Simulation summary

crystal	symmetry	functional	remark	energy of mixing from SrZrO3 and BaZrO3 in the R-3 structure [meV/atom]
ordered Ba0.5Sr0.5ZrO3	R3, #146	DFT-LDA	doubtful: it includes the strain energy of another functional's geometry	0.106